DFT results

compound; symmetry; functional; layer spacing in the crystal [Å]; shortest contact between layers [Å]
ZrTiTe4; P2/m; r2SCAN+rVV10; 6.66; 3.87
Ge8Se7S; P-1; r2SCAN+rVV10; 5.45; 3.41
NiIrSe4; P2/m; r2SCAN+rVV10; 5.01; 2.96
Pd3RhTe8; C2/m; r2SCAN+rVV10; 5.21; 3.32
Fe4TeSe3; Amm2; r2SCAN+rVV10; 5.73; 3.78
CuC2NH2Br; P-1; r2SCAN+rVV10; 5.92; 2.78
AgSb; Cmcm; r2SCAN+rVV10; 7.12; 3.26
C6H4CuN6O2; P21/m; r2SCAN+rVV10; 5.77; 2.23
C40H24N2Ni2O10; P-1; r2SCAN+rVV10; 7.08; 2.36
C8H18Cd2Cl4N2O6; P21/c; r2SCAN+rVV10; 8.07; 1.79
ZnAs2F8; C2/c; r2SCAN+rVV10; 5.30; 2.79
manganese disulfide; P63mc; r2SCAN+rVV10; 5.70; 3.58
C3H5CuN4S; P21/c; r2SCAN+rVV10; 8.25; 2.26
PtAu2F6; P21/c; r2SCAN+rVV10; 3.62; 2.77
C26H30Cu2N4O10; P-1; r2SCAN+rVV10; 5.36; 1.87
TlReOBr4; C2/m; r2SCAN+rVV10; 6.19; 3.67